PET-OMat-S (machine-learned potential) predicts that WMo9 (P4/mmm) has a mean atomic volume of 15.8 Å3/atom.